With DFT (PBE), we obtain for BLiSe$_{2}$ (space group P3m1) a volume of 18.6 Å³ per atom.